Simulation summary

At the r2SCAN+rVV10 level, a slab model of the orthorhombic Pca21 HfO2 (011) surface (free-standing, 8 cation layers) (polar c axis, 37 Å² surface cell with 2 H2O adsorbed per face and 1 H⁺ moved from the P+ face to the P− face) (remark: not checked against measurements) shows a surface stress f along the 5.22 Å cell axis (f > 0 for tension) of -0.83 N/m, a surface stress f⊥ (perpendicular to the 5.22 Å cell edge, positive for tension) of 1.63 N/m and a magnitude of the surface shear stress along the 5.22 Å cell edge of 0.13 N/m.